Compound; Case; Theory; Total energy per atom referenced to zero strain [meV atom⁻¹]; Half-trace of the in-plane stress tensor (compression negative) [GPa]
M'-yttrium orthotantalate; ε_biax = -1.5% in the (010) plane, all other strains zero; CHGNet 0.3.0 (machine-learned potential); 6.499; -5.499